DFT results

With PBEsol, we obtain for ordered Mg-for-Ga substitution (1 per 8 Ga sites) in AsGa in F-43m (neutral Ga7MgAs8 cell of symmetry F-43m, in tension along [111], other stresses relaxed) a σ_true (tension, ε = 1%) of 0.87 GPa, a σ_true (tension, ε = 2.5%) of 2.19 GPa, a σ_true (tension, ε = 5%) of 4.37 GPa, a σ_true (tension, ε = 7.5%) of 6.58 GPa, a σ_true (tension, ε = 10%) of 8.61 GPa and a σ_true (tension, ε = 12.5%) of 10.1 GPa.
Calculations on H2O adsorbed on Ge(100)-(2×1), with one Cl on each dimer atom (coverage 0.78 per nm², intact) with r²SCAN+rVV10 yield a surface preparation energy (distortion to the adsorption geometry) of 0.05 eV, an adsorbate deformation energy of 0.01 eV, an interaction energy of adsorbate and substrate frozen in their adsorbed geometries of -0.64 eV, a nonlocal dispersion contribution to the adsorption energy of -0.16 eV, an adsorption ΔZPE of 0.07 eV and a largest harmonic wavenumber of the adsorbed species of 3730 cm⁻¹.